When Rh3Cu6InSn2 [C2/m] (+4.5% shear strain between [010] and [100]) is calculated with DFT-HSE06, the computed band gap E_g is 0.0 eV. We ran DD-PBE0 on Li2InYSe4 [P2/m] and found that its computed band gap E_g is 1.5 eV. We ran DFT-PBEsol on AgCdScY [P4mm, tetragonal] and found that its computed band gap E_g is 0.0 eV. When FeNi5Zn2C2 [I4/mmm] is calculated with DFT-HSE06, the computed band gap E_g is 0.0 eV.